Calculated properties

A freestanding sheet of monoclinic CrPt3Se8 (P2/m, No. 10) (2-layer stack) was studied in LDA, where its net spin moment equals 0.22 μB per atom. The (100) surface of rutile O2V (6.8 Å thick) was studied in PBE, where its net spin moment equals 0.33 μB per atom. The (11-20) surface of trigonal CoFeNi (P3m1, No. 156) (3.8 Å thick) was studied in PW91, where its net spin moment equals 1.81 μB per atom. Within PBEsol, the (100) surface of Fe2Ni3 (C2/m) (7.2 Å film) is found to have a net spin moment of 1.51 μB per atom.